DFT results

- wurtzite Al0.67Sc0.33N(0001) capacitor with short-circuited W(110) electrodes, 8 cation planes thick, ordered alloy with zigzag chains of the rarer cation, bcc W strained to fit the film, abrupt single-domain model, with 1/3 N added for each outermost cation at its top interface, at the bottom electrode: TASK on r2SCAN+rVV10 geometries (remark: the same calculation in r2SCAN+rVV10 missed its lab check; includes any change in the interface's bonding) change in the electron barrier on polarization switching (pointing away from the electrode minus toward it) -0.57 eV
- interstitial O in amorphous In-Ga-Zn oxide (In:Ga:Zn = 2:1:2), at a site where it rests at charge 0 as a peroxide ion, with O bonded to Zn at 2.00 Å, In at 2.14 Å, and O bonded to Zn at 1.93 Å, In at 2.27 Å: HISS (remark: a learned potential made the glass; not checked against measurements, and a related check on crystals missed; a single hole may be bound too weakly; one site in one model; includes a lasting rearrangement of the glass) transition level below conduction band (-1/-2) 1.06 eV, transition level above valence band (-1/-2) 2.17 eV
- α-cristobalite SiO2(101) with 4.9 single silanols per nm², C atom (in C10H24N3O3W; bonded to 3 H and N) of the adsorbed product of the step O-W(NtBu)2(NMe2)* + O3 → O-W(NtBu)2(NMeCH2-OOOH)* (earlier: W(NtBu)2(NMe2)2 binds at O-H and loses NMe2 as HNMe2), coverage 0.61 per nm²: r2SCAN on r2SCAN+rVV10 geometries (remark: the product may have lower forms) Bader charge of C (ground state) 0.38 e, Bader charge of C (with the core hole, counting its charge) -0.75 e, adsorbate's gain of Bader electrons with the core hole (which overstates the charge transfer) 0.09
- SiH2I2 adsorbate on the NiSi(111) slab with mixed Ni–Si termination and a pre-existing adlayer of 8.6 CO units per nm², surface cell area 1.16 nm²: optB88-vdW//rev-vdW-DF2 (remark: the same calculation in rev-vdW-DF2 missed its lab check on clean surfaces; the surface itself rearranges; it may split as it lands) adsorption energy (negative if bound) -0.62 eV
- bare Pt(111), ordered monolayer of the carboxylic acid C8H8O2 (R-COOH → RCOO* + ½ H2, R = benzyl), 3.75 molecules per nm², 1 per cell: BEEF-vdW on rev-vdW-DF2 geometries (remark: this kind of calculation missed its lab check; such changes were mostly too negative) change in work function on coating -1.51 eV
- amorphous Ga-Zn-O with Ga:Zn = 5:1, O atom (neighbours Ga at 1.85 Å (which has 4 O), Ga at 1.91 Å (5 O), Ga at 2.00 Å (5 O)), quenched structure 4, no defects: r2SCAN ΔSCF (remark: not checked against measurements; a learned potential made the glass) core-level O 1s binding-energy shift (relative to its element's mean in the defect-free film) -0.23 eV
- tetragonal (P42/nmc) Hf0.25Zr0.75O2 with Y on 6.25% of the cation sites and compensating vacancies on 1.56% of the O sites, stress-free, one quasi-random Zr23Hf7Y2O63 cell: r2SCAN meta-GGA (remark: the same calculation in r2SCAN+rVV10 missed its lab check) mean static permittivity (at fixed strain) 55.7, lowest principal static permittivity (at fixed strain) 20.7, middle principal static permittivity (at fixed strain) 64.5, highest principal static permittivity (at fixed strain) 81.8
- OC(O)CFO* → CFC(O)O* + O* on Ir(100): harmonic transition-state theory on rev-vdW-DF2 (remark: this method missed its lab check on barriers) log10 of the forward rate constant in s⁻¹ (200 °C) 3.9, log10 of the forward rate constant in s⁻¹ (300 °C) 5.3, log10 of the forward rate constant in s⁻¹ (400 °C) 6.3, log10 of the backward rate constant in s⁻¹ (300 °C, per site at unit coverages) 2.2
- amorphous In-Ga-O with In:Ga = 1:5, Ga atom (bonded to 4 O; 3.55 Å from the defect) at an O vacancy holding one H (charge -1; as H on metal; the missing O was bonded to 1 In and 2 Ga; nearest metals Ga at 1.3 Å, Ga at 1.8 Å, In at 2.4 Å, Ga at 3.1 Å and Ga at 3.6 Å): LAK on r2SCAN geometries (remark: such values missed their lab check; a learned potential made the glass; the structure isn't a minimum in HSE06; it may ionize in a larger cell; metals trap two of the electrons, and in HSE06 such forms are almost never as stable as charge +1) quadrupole coupling C_Q of ⁷¹Ga 20.9 MHz
- SiO2 on Si0.5Ge0.5(001) strained to Si, Si dangling bond (backed by two Si and one Ge, a centre of the Pb family) near the interface, 0.9 Å into the Si0.5Ge0.5 from interface 1, total charge 0, reaction: Si-H + H′2 → Si-H′ + HH′: r2SCAN + transition-state theory with a kT/h prefactor (remark: one path at one site in one model; the products have a lower arrangement; the same calculation in HSE06 missed its lab check) log10 of the zero-point-corrected reverse rate per second (at 125 °C) -16.8, log10 of the zero-point-corrected reverse rate per second (at 400 °C) -4.4
- O_i near the SiO2/4H-SiC(11-20) interface, 1.1 Å into the 4H-SiC from interface 2, bonded to 2 Si at charge 0, bonded to 2 Si at charge -2: HSE06 hybrid DFT (remark: one site in one model; its rebonding leaves an atom further out short of a bond; the defect moves or rebonds away from this site; not converged with the cell's size; its depth differs with its charge; this method missed its lab check) effective correlation energy U (charge -1) 0.52 eV
- C (Fd-3m), Li on an interstitial site at the 90° Lomer dislocation, Burgers vector 1/2⟨110⟩, line along ⟨110⟩, glide plane (001), core structure: 5/7 ring, one defect per 10.1 Å of line: HSE06 on r2SCAN geometries (remark: the same calculation in r2SCAN missed its lab check in Si; the crystal between the cell's cores is strongly sheared) binding energy to the dislocation (positive if they attract, Fermi level at mid-gap, charge 0 at the core and +1 in the bulk) 3.47 eV, binding energy to the dislocation (positive if they attract, charge +1) 3.31 eV
- gas-phase ion-pair formation e⁻ + TaCl2(NMe2) → TaCl2⁻ + NMe2⁺ (rearranged) + e⁻: B2GP-PLYP-D3(BJ)//ωB97X-D3(BJ) (remark: not checked against measurements; a ground state's spin is unsure) thermochemical threshold energy at 0 K 8.34 eV
- monoclinic HfO2(001) after fluorination, with 7.6 F atoms/nm² in bridge sites, C atom (bonded to 3 H and Si; one of 5 alike) of intact adsorbed SiMe3(NHSiMe3), 0.95 nm⁻² coverage: r2SCAN ΔSCF on r2SCAN+rVV10 geometries (remark: not checked against measurements; one of several forms of this termination; the surface is metastable, as it has a lower form) core-level C 1s binding-energy shift (relative to C bonded to 3 H and Si in gaseous SiMe3(NHSiMe3)) 0.12 eV, initial-state part of the C 1s shift (relative to C bonded to 3 H and Si in gaseous SiMe3(NHSiMe3)) 0.87 eV, final-state (screening) part of the C 1s shift (relative to C bonded to 3 H and Si in gaseous SiMe3(NHSiMe3)) -0.75 eV
- Σ5 (210)[001] symmetric tilt coincidence-site-lattice boundary in CsCl-type NiAl with Cu occupying the Ni site, area per solute atom of 0.73 nm²: DFT (PBEsol) (remark: not checked against measurements) segregation energy from a substitutional site in bulk NiAl (negative if bound) (most stable site) -0.29 eV
- orthorhombic (Pca2_1) ZrO2(001) ferroelectric capacitor with V-terminated VN(111) electrodes at zero bias, d = 8 cation planes, B1-phase VN strained to be commensurate with the film, one domain, abrupt junctions, P referred to the cubic fluorite parent phase: r2SCAN+rVV10 (remark: not checked against measurements; the electrode is strained by up to 5.0%) out-of-plane electric field in the film (negative if it opposes the polarization) 2.1 MV/cm